DFT results

compound, symmetry, case, theory, result
Au2InGa2, P63/mmc, -, LAK, DOS within ~0.2 eV of E_F 0.302 states/eV per atom
Y3Pd2Cd4, C2/m, -, r2SCAN, ΔE_f -0.56 eV atom⁻¹
Cu3In2Ag, Amm2, -, WC, calculated band gap E_g 0.00 eV
Ti2W2Co2NiPt, Cmmm, -1% biaxial strain in the (001) plane, PBEsol, DOS within ~0.2 eV of E_F 0.940 states/eV per atom; strain energy per atom 2.479 meV atom⁻¹; average in-plane stress (tensile positive) -2.931 GPa
cubic perovskite CaNbO3, Pm-3m, -, PBEsol+SOC, DOS within ~0.2 eV of E_F 0.238 states/eV per atom
Co3Ni2Cu2, R3m, -, EAM (force field), single-crystal elastic constant C44 55.56 GPa; Hill-averaged Poisson ratio 0.312; aggregate compressional wave velocity V_P 5.235 km s⁻¹; isotropic aggregate V_S 2.735 km s⁻¹; elastic Debye temperature θ_D 406.4 K
CuAg5, Cmmm, -, SevenNet-l3i5 (machine-learned potential), average volume per atom 17.1 A^3/atom
RhPd3Cu4, I4/mmm, -, r2SCAN, DOS within ~0.2 eV of E_F 1.429 states/eV per atom; Voigt–Reuss–Hill shear modulus 32.36 GPa; E_Hill 91.62 GPa; single-crystal elastic constant C11 285.0 GPa; single-crystal elastic constant C12 74.79 GPa; single-crystal elastic constant C13 180.8 GPa